Formula & System & Theory & Remark & Leading-edge position of the O K-edge XAS at σ_abs = 0.25 Mb [eV] & Centroid energy of the O K-edge absorption spectrum between 528 and 548 eV [eV] & Position of the 1st of 2 absorption peaks at the O K edge [eV] & O K-edge absorption peak energy (2nd of 2 peaks) [eV] \\
\hline
low-density amorphous InGaZnO4 (4.75 g/cm³) & O atom (neighbours Ga at 1.80 Å (which has 4 O), Zn at 1.91 Å (4 O), In at 2.10 Å (5 O)), quenched sample no. 2, free of defects, convolved with a 1 eV broadening function, energies calibrated on the observed peak of ZnO & r2SCAN with half a core hole & such values missed their lab check; a learned potential made the glass & 531.97 & 539.05 & 536.0 & 544.9 \\